RhCo8S8 (I4/mmm), Fe substituting for Co, 1 in 16 by HSE06 (remark: doubtful: the cell isn't fully relaxed) → D(E) averaged from about 0.4 eV below to about 0.4 eV above E_F 0.312 states/eV per atom
CaCuAs (calcium copper arsenide) (P-6m2, #187), (11-20) face, 6.1 Å thin film by PBEsol → D(E) averaged from about 0.2 eV below to about 0.2 eV above E_F 0.183 states/eV per atom
intermetallic CoNi7 (P-6m2, #187), Al(Ni) center (site 1 of 3), substituted fraction x = 1/21 by HSE06 → D(E) averaged from about 0.4 eV below to about 0.4 eV above E_F 0.284 states/eV per atom, spin polarisation of the electronic states near the Fermi level -29.01 %, M_tot per cell 21.43 μB, largest local spin magnetic moment μ_spin 2.266 μB
germanium phosphide (R3m, #160), two-dimensional crystal, N = 4 layers by BEEF-vdW (remark: doubtful) → E_vac − E_CBM 4.80 eV
intermetallic AuCu2NiSn2 (C2/m, #12), (100) face, 6.5 Å thin film by HSE06 → E_vac − E_F 4.41 eV
Ag2WSe4, V substituting for W in a sheet, 1 in 4 by N12-SX → E_vac − E_F 5.43 eV
Ba2V3O9 (P21), Ti substituting for V (site 3 of 3), 1 in 6 by PBEsol → M_tot per cell 1 μB, largest local spin magnetic moment μ_spin 0.717 μB
Ca2PdPtAu2Al4 (Amm2, #38) by LDA+SOC → D(E) averaged from about 0.4 eV below to about 0.4 eV above E_F 0.472 states/eV per atom